Compound; Case; Theory; Remark; Result
an isolated pair of neutral Mn and Hf atoms; lowest electronic state found, relative to the separate atoms; scalar-relativistic PBE0; not checked against measurements; "potential energy of interaction with the atoms 0.3 Å apart 9911.4 eV; potential energy of interaction with the atoms 0.35 Å apart 6581.8 eV; potential energy of interaction with the atoms 0.4 Å apart 4454.5 eV; potential energy of interaction with the atoms 0.45 Å apart 3086.4 eV; potential energy of interaction with the atoms 0.5 Å apart 2196.3 eV; potential energy of interaction with the atoms 0.6 Å apart 1179.9 eV"
He–In pair (neutral atoms, isolated); lowest-energy state found, with respect to the isolated atoms; scalar-relativistic CCSD(T); not checked against measurements; "potential energy of interaction with the atoms 0.7 Å apart 83.62 eV; potential energy of interaction with the atoms 0.8 Å apart 53.99 eV; potential energy of interaction with the atoms 0.9 Å apart 35.08 eV; potential energy of interaction with the atoms 1 Å apart 22.88 eV; potential energy of interaction with the atoms 1.1 Å apart 15.06 eV; potential energy of interaction with the atoms 1.2 Å apart 10.05 eV"
Ca–Ta pair (neutral atoms, isolated); lowest-energy state found, with respect to the isolated atoms; scalar-relativistic r2SCAN; not checked against measurements; "potential energy of interaction with the atoms 0.7 Å apart 611.2 eV; potential energy of interaction with the atoms 0.8 Å apart 365.1 eV; potential energy of interaction with the atoms 0.9 Å apart 223.0 eV"
Rb–Sb pair (neutral atoms, isolated); lowest-energy state found, with respect to the isolated atoms; scalar-relativistic Hartree-Fock; not checked against measurements; "potential energy of interaction with the atoms 2.2 Å apart 5.065 eV; potential energy of interaction with the atoms 2.4 Å apart 3.024 eV; potential energy of interaction with the atoms 2.6 Å apart 1.531 eV; potential energy of interaction with the atoms 2.8 Å apart 0.690 eV; potential energy of interaction with the atoms 3 Å apart 0.210 eV"